Computed values

Within HSE06, Fe_i in silicon carbodiimide nitride (Si2CN4) [#41] is found to have a d_min(Fe–N), q = +2 of 2.11 angstrom, a d_min(Fe–N), q = +1 of 1.98 angstrom, a d_min(Fe–N), q = 0 of 1.88 angstrom, a d_min(Fe–C), q = -1 of 1.97 angstrom, a d_min(Fe–C), q = -2 of 1.90 angstrom and a d_min(Fe–C), q = -3 of 1.82 angstrom.